Calculated properties

BLYP gives chalcostibite CuSbS₂ (remark: the highest of several in any direction) a longitudinal optical phonon frequency at the Γ point of 317 cm-1.

PBE+D3 gives wolframite-type MgWO4 [P2/c] (remark: the highest of several in any direction) a longitudinal optical phonon frequency at the Γ point of 897 cm-1.

B3LYP gives zircon-type YPO₄ (remark: the highest of several in any direction) a longitudinal optical phonon frequency at the Γ point of 1176 cm-1.

HSE06+D3 gives corundum-type Mg4Ta2O9 [P-3c1] (remark: the highest of several in any direction) a longitudinal optical phonon frequency at the Γ point of 836 cm-1.

Experiment gives GaN (P63mc) a zone-centre LO phonon of 735 cm⁻¹ (wurtzite, 298 K, A1, Raman). r²SCAN+rVV10 gives wurtzite GaN (remark: the highest of several in any direction) a longitudinal optical phonon frequency at the Γ point of 745 cm-1.

r²SCAN+D3 predicts that T′-Nd₂CuO₄ [I4/mmm, #139] (remark: the highest of several in any direction; with HSE06's ε∞) has a longitudinal optical phonon frequency at the Γ point of 629 cm-1.

RPBE gives rutile MnF₂ [P4₂/mnm, #136] (remark: the highest of several in any direction) a longitudinal optical phonon frequency at the Γ point of 428 cm-1.

PBE+D3 gives perovskite KMgF3 [Pm-3m] (remark: the highest of several) a longitudinal optical phonon frequency at the Γ point of 543 cm-1.

DFT (r2SCAN) predicts that monoclinic ZnWO₄ (remark: the highest of several in any direction) has a longitudinal optical phonon frequency at the Γ point of 907 cm-1.

r²SCAN+D4 predicts that Li₂ZrF₆ [P-31m, #162] (remark: the highest of several in any direction) has a longitudinal optical phonon frequency at the Γ point of 638 cm-1.

DFT (LDA) predicts that tetragonal ErPO₄ (remark: the highest of several in any direction) has a longitudinal optical phonon frequency at the Γ point of 1194 cm-1.

revPBE+D3 predicts that YVO₄ [I4₁/amd, #141] (remark: the highest of several in any direction) has a longitudinal optical phonon frequency at the Γ point of 940 cm-1.

r²SCAN+D4 gives tetragonal Na3PS4 [P-421c] (remark: the highest of several in any direction) a longitudinal optical phonon frequency at the Γ point of 564 cm-1.

Experimentally, BeO (P63mc) has a zone-centre LO phonon of 1095 cm⁻¹ (wurtzite (bromellite), A1). DFT (r2SCAN) predicts that bromellite (BeO) (remark: the highest of several in any direction) has a longitudinal optical phonon frequency at the Γ point of 1106 cm-1.

DFT (r2SCAN) gives delafossite CuCrO₂ (remark: the highest of several in any direction; with HSE06's ε∞) a longitudinal optical phonon frequency at the Γ point of 769 cm-1.

B3LYP predicts that cubic BaZrO3 [Pm-3m] (remark: the highest of several) has a longitudinal optical phonon frequency at the Γ point of 676 cm-1.

HSEsol gives orthorhombic SrBi₂Nb₂O₉ (remark: the highest of several in any direction) a longitudinal optical phonon frequency at the Γ point of 922 cm-1.

DFT (PBEsol) predicts that ZnAl₂O₄ spinel (remark: the highest of several) has a longitudinal optical phonon frequency at the Γ point of 804 cm-1.

In the lab, YbS (Fm-3m) shows a zone-centre LO phonon of 272 cm⁻¹ (300 K). revPBE+D3 predicts that rock-salt YbS [Fm-3m] (remark: the same as its TO mode, since it is a metal in this method) has a longitudinal optical phonon frequency at the Γ point of 247 cm-1.

hybrid DFT (HSE06) predicts that monoclinic LaVO₄ (remark: the highest of several in any direction) has a longitudinal optical phonon frequency at the Γ point of 967 cm-1.

BLYP gives Cs2SO4 [Pnma] (remark: the highest of several in any direction) a longitudinal optical phonon frequency at the Γ point of 1066 cm-1.

r²SCAN+rVV10 gives zircon-type ScPO₄ [I4₁/amd, #141] (remark: the highest of several in any direction) a longitudinal optical phonon frequency at the Γ point of 1208 cm-1.

r²SCAN0 predicts that tetragonal MgF₂ (remark: the highest of several in any direction) has a longitudinal optical phonon frequency at the Γ point of 639 cm-1.

PBE+D3 predicts that pyrochlore La₂Hf₂O₇ (remark: the highest of several) has a longitudinal optical phonon frequency at the Γ point of 632 cm-1.